r²SCAN+rVV10 gives SnPdY (Pnma, orthorhombic) a heat of formation of -1.01 eV per atom.

r²SCAN+U gives NpCs2O4 (I4/mmm, tetragonal) a heat of formation of -2.65 eV per atom. In the lab, it shows a formation enthalpy of -1788.1 kJ/mol, or -2.6475 eV/atom (298.15 K).

GGA-PBEsol predicts that Zr4N (Cmce, orthorhombic) has a heat of formation of -0.82 eV per atom.

r²SCAN+rVV10 predicts that BiTbO2Cl2 (P4/nmm, tetragonal) has a heat of formation of -2.52 eV per atom.

vdW-DF3-opt2 predicts that BiLiO2 (P4/nmm, tetragonal) has a heat of formation of -1.59 eV per atom.

r²SCAN gives CuLuO2 (R-3m, rhombohedral) a heat of formation of -2.26 eV per atom.

r²SCAN+rVV10 gives In5KS8 (C2/m, monoclinic) a heat of formation of -0.90 eV per atom.

r²SCAN predicts that SrSeO4 (I41/a, tetragonal) has a heat of formation of -1.85 eV per atom. In experiments on SrSeO4 (P21/c), the formation enthalpy is -1143 kJ/mol (298 K).

r²SCAN+rVV10 predicts that PtN2 (Pa-3) has a heat of formation of 0.27 eV per atom.

r²SCAN+rVV10 predicts that Sc3Se (Pnma, orthorhombic) has a heat of formation of -0.91 eV per atom.

r²SCAN predicts that MnHf2 (Fd-3m, cubic) has a heat of formation of -0.06 eV per atom.

r²SCAN predicts that HfZr7O16 (P1) has a heat of formation of -3.73 eV per atom.

r²SCAN gives RhSrAs (P213, cubic) a heat of formation of -1.00 eV per atom.

r²SCANh predicts that Bi4In4Ba3 (Immm, orthorhombic) has a heat of formation of -0.67 eV per atom.

r²SCAN+rVV10 gives Sb3AsTe6 (Pmc21) a heat of formation of -0.06 eV per atom.

r²SCANh gives Ti7SiC16O48 (P-1, triclinic) a heat of formation of -1.96 eV per atom.

r²SCAN predicts that Hf7Ca2O16 (R-3, rhombohedral) has a heat of formation of -3.77 eV per atom.

r²SCAN+rVV10 gives BiSn2Zn2P3 (C2, monoclinic) a heat of formation of -0.13 eV per atom.

r²SCAN+rVV10 gives B2 InLa a heat of formation of -0.64 eV per atom.

r²SCAN+rVV10 predicts that Bi3SbSe6 (R3m) has a heat of formation of -0.39 eV per atom.

GGA-PBEsol gives InCu6Ge (Pmm2, orthorhombic) a heat of formation of -0.01 eV per atom.

r²SCAN predicts that GaRuCoTi (F-43m, cubic) has a heat of formation of -0.60 eV per atom.

r²SCAN gives TlTcZr2 (Fm-3m, cubic) a heat of formation of -0.12 eV per atom.

r²SCAN gives Hg3CdTe4 (P-43m) a heat of formation of -0.29 eV per atom.

r²SCAN predicts that BaTiV2O8 (P-3m1) has a heat of formation of -2.98 eV per atom.

r²SCAN+rVV10 predicts that BaTe2F10 (C2/c) has a heat of formation of -2.80 eV per atom.

r²SCAN gives Ga15Cu32Sc16Si (Im-3m, cubic) a heat of formation of -0.40 eV per atom.

r²SCAN gives RbBSe3 (P21/c, monoclinic) a heat of formation of -0.67 eV per atom.

GGA-PBEsol gives Sn5Se7 (C2/m) a heat of formation of -0.37 eV per atom.

r²SCAN+D4 gives GeAsSe (Pnna) a heat of formation of -0.21 eV per atom.

r²SCAN gives MnCoAl5 (P4/mmm) a heat of formation of -0.28 eV per atom.

HSE predicts that Ba3VO5 (I4/mcm) has a heat of formation of -2.80 eV per atom.